compound & case & method & net Bader charge on the adsorbate [e] & work function change on adsorption [eV] & highest harmonic wavenumber of the adsorbate [cm-1] \\
\hline
CH$_2$CHCH* on O-precovered Mo(110), 9.1 O nm⁻² & slab cell with a surface area of 1.75 nm² & rev-vdW-DF2 & -0.95 & -0.26 & 3049 \\